According to TASK, an O-vacancy–2H complex near the interface of a HfO₂ overlayer on GaN(0001) (0.8 Å into the amorphous HfO2 from interface 1, the Ga face, (0001), of GaN against HfO2) (remark: one site in one model; shallow levels aren't counted; the passivant doesn't stay bonded at the defect; includes a wider rearrangement of the stack) has a stable charge with the Fermi level at the VBM of GaN of 4 e and a stable charge with the Fermi level at the CBM of GaN of 0.00 e.

According to HSE06 (relaxed in HSE06), amorphous InGaZnO₄ with one O atom replaced by N (at an O site originally bonded to Ga at 1.88 Å, Ga at 1.96 Å, Zn at 2.08 Å, In at 2.28 Å, Fermi level at the conduction band minimum, against ½N2 and ½O2) (remark: a learned potential made the glass; not checked against measurements, and a related check on crystals missed; one site in one model; includes a lasting rearrangement of the glass) has a formation energy (charge +1) of 5.19 eV.

At the r2SCAN level, a defect pair of interstitial oxygen and indium on a lattice site in diamond cubic Si (net spin 1 μB at charge 0 and 0 μB at charge -1) (remark: the pair isn't bound at some charges; one vibration describes it poorly; from an extrapolated curve; such barriers missed their lab check, and real ones can be far lower) shows a classical capture barrier from the configuration-coordinate curves (electron capture at charge 0) of 2.23 eV, a Marcus capture barrier (electron capture at charge 0) of 0.14 eV, a classical capture barrier from the configuration-coordinate curves (hole capture at charge -1) of 0.00 eV and a Marcus capture barrier (hole capture at charge -1) of 0.00 eV.

According to r2SCAN, Zn diffusion along the Cu(111)/Ti(0001) coincidence interface (matched at 4:3 surface cells, rotated by 30°, Ti strained by -0.6% and -0.6%) (remark: this method missed its lab check; an idealized interface) has an activation energy including any defect formation (along [-101]) of 1.43 eV and an activation energy including any defect formation (along [1-21]) of 1.43 eV.

At the HSE06 ΔSCF on HSE06+D3(BJ) geometries level, an O atom (bonded to 1 H at 0.97 Å and 3 Hf at 2.10 to 2.67 Å; bonded to the added H; 2.7 Å into the amorphous HfO2 from the interface) at interstitial H (charge +1; 1.7 Å into the amorphous HfO2 from the interface) in a stack of HfO₂ (amorphous) on WSe₂ (monolayer) (remark: atoms' shifts narrowly missed their lab check; one small model of the interface; includes a wider rearrangement of the stack) shows a core-level O 1s binding-energy shift (relative to the same atom without the defect) of 2.07 eV.

At the r2SCAN+rVV10//rev-vdW-DF2 level, the reaction CH3C(CH2)CH3* → CH3C(CH2)CH2* + H* on Al/Cu-terminated η2-CuAl(001) (axes b < c < a) (remark: not checked against measurements) shows a reaction energy (each species adsorbed separately) of -0.13 eV.

At the ωB97M-V//r2SCAN+rVV10 level, the reaction Hf* + 4 F* + 3 SiH4(g) → Hf vacancy + HfH3F(g) + 3 SiH3F(g) at a top Hf atom (originally bonded to 6 F; already out on the surface, 6.3 Å from its lattice site) on fluorinated m-HfO₂(1̄11) with 18.3 F/nm² (in a rebuilt form of the surface, 1.31 nm² cell) (remark: r2SCAN+rVV10 missed its lab check on which materials etch; the surface has many rebuilt forms, and lower ones may exist; the surface is metastable, as it has a lower form) shows an overall reaction energy per atom removed of 5.82 eV.

According to r2SCAN, substitutional cerium on the titanium site in rutile TiO₂ (space group No. 136) (remark: this charge state isn't settled) has a Bader charge of the Ce atom (defect charge +2) of 2.40 e.

According to r2SCAN, a defect pair of interstitial hydrogen and substitutional tin on the gallium site in wurtzite GaN (space group No. 186) (net spin 0 μB at charge +2 and 1 μB at charge +1, in a metastable form at charge +2) (remark: one charge is never the lowest (negative U); the pair isn't bound at some charges; this method missed its lab check) has a transition level above valence band (+2/+1) of 1.72 eV and a transition level below conduction band (+2/+1) of 0.64 eV.

At the RPBE//r2SCAN+rVV10 level, the reaction Sn* + 4 F* + 3 Zn(C2H5)2(g) → Sn vacancy + SnF(C2H5)3(g) + 3 ZnF(C2H5)(g) at a top Sn atom (originally bonded to 6 F) on SnF₄ (001) (1.65 nm² cell) (remark: r2SCAN+rVV10 missed its lab check on which materials etch) shows an overall reaction energy per atom removed of -0.13 eV.

At the HISS level, an O vacancy near the amorphous-Al₂O₃/bixbyite-In₂O₃(001) interface (0.0 Å into the amorphous Al2O3 from interface 2, at a site bonded to 2 Al + 2 In, Fermi level at the VBM of bixbyite In2O3, against O2 molecules) (remark: one site in one model; a nearby site is lower; a lower state of another sort isn't counted; not checked against measurements) shows a formation energy (charge +1) of 2.04 eV.

At the r2SCAN+rVV10 level, the ligand transfer F* + SiHCl3 → Cl* + SiHFCl2, which hands Cl to a top Zn atom (originally bonded to 4 F and 1 O) on fluorinated wurtzite ZnO(10-10), with 11.9 F per nm² (1.34 nm² cell) (remark: this method missed its lab check on barriers; a higher saddle may lie on the way; a more strongly bound state lies off this path; includes a rearrangement after desorption; the saddle covers only a later part of the step; the surface is metastable, as it has a lower form) shows an overall barrier (largest rise from any state to a later one, desorption included) of 0.35 eV.